DFT results

* the fcc Rh(001) / 6.9 O atoms per nm² / fcc Rh(001) junction, listed from the bottom up, close-packed rows parallel: r2SCAN (remark: this method missed its lab check; an idealized interface; the parted faces rebuild; it has moments that may be an artifact; a lower structure may exist) work of separation along the weakest cleavage plane 3.01 J/m2
* Σ99 (557)[1-10] symmetric tilt grain boundary in rock-salt TiN: RPBE (remark: not checked against measurements) work of separation per unit area 2.95 J/m2
* the hcp Ru(10-10) / 6.9 Cl atoms per nm² / hcp Ru(10-10) junction, listed from the bottom up, close-packed rows parallel: PBEsol (remark: the same calculation in r2SCAN missed its lab check; an idealized interface) work of separation along the weakest cleavage plane 2.27 J/m2
* Σ15 (5-12)[11-2] symmetric tilt grain boundary in fcc Ag: r2SCAN (remark: not checked against measurements) work of separation per unit area 1.65 J/m2
* 7.9 C atoms/nm² at the interface between CsCl-type RuAl(110) and CsCl-type RuAl(110), sequence from the lowest layer up, close-packed atomic rows parallel to each other: r2SCAN (remark: this method missed its lab check; an idealized interface; it has moments that may be an artifact; a lower structure may exist) work of separation along the weakest cleavage plane 4.15 J/m2
* the bcc W(110) / 7 Si atoms per nm² / bcc W(110) junction, listed from the bottom up, close-packed rows parallel: r2SCAN (remark: this method missed its lab check; an idealized interface; the parted faces rebuild; a lower structure may exist) work of separation along the weakest cleavage plane 5.34 J/m2
* (-113) twin boundary in monoclinic HfO2: HSE06 (remark: not checked against measurements; may depend on the cell's size) work of separation per unit area 1.73 J/m2
* the Σ9 (771)/(-5-57)[1-10] asymmetric tilt grain boundary in diamond-cubic Ge: r2SCAN (remark: not checked against measurements; a lower structure may exist; may not be converged) work of separation per unit area 2.00 J/m2
* TiSi2(001)/F/TiSi2(001) sandwich structure (C54 TiSi2, 6.8 F atoms per nm²), bottom layer first, close-packed atomic rows parallel, lattice parameters ordered a < b < c: RPBE (remark: the same calculation in r2SCAN missed its lab check; an idealized interface; the parted faces rebuild; a lower structure may exist) work of separation along the weakest cleavage plane 0.59 J/m2
* bcc-Mo(110)/N/bcc-Mo(110) with an interfacial N areal density of 3.6 nm⁻², sequence from the lowest layer up, close-packed atomic rows parallel to each other: PBEsol (remark: the same calculation in r2SCAN missed its lab check; an idealized interface) work of separation along the weakest cleavage plane 5.15 J/m2
* junction of two fcc Cu(111) electrodes with 3 F atoms per nm² between them, bottom-to-top order, close-packed directions parallel, both leads aligned: r2SCAN (remark: this method missed its lab check; an idealized interface; the parted faces rebuild) work of separation along the weakest cleavage plane 2.35 J/m2
* the Σ5 (210)[001] symmetric tilt grain boundary in CsCl-type NiAl: RPBE (remark: not checked against measurements) work of separation per unit area 2.67 J/m2
* Σ19 (532)[-111] symmetric tilt grain boundary in CsCl-type RhAl: r2SCAN (remark: not checked against measurements) work of separation per unit area 3.21 J/m2
* the Σ65 (810)[001] symmetric tilt grain boundary in fcc Al: RPBE (remark: not checked against measurements) work of separation per unit area 1.36 J/m2
* the Σ37 (610)[001] symmetric tilt grain boundary in fcc Au: RPBE (remark: not checked against measurements; a lower structure may exist) work of separation per unit area 0.99 J/m2
* diamond-structure Si asymmetric tilt GB (Σ = 3, GB planes (331) and (5 5 11), tilt axis [1-10]): r2SCAN (remark: not checked against measurements; may not be converged) work of separation per unit area 2.97 J/m2